Calculated properties

r²SCAN predicts that Cu2S in P43212 has a hole polaron mass of 1.3 m_e. r2SCAN+rVV10 and r2SCAN gives Cd2TeSe in I-42d a hole polaron mass of 0.61 m_e. r2SCAN+rVV10 and r2SCAN predicts that IrInSe3 in R-3 has a hole polaron mass of 1.3 m_e. r2SCAN+rVV10 and r2SCAN gives YI3 in R-3 a hole polaron mass of 1.9 m_e.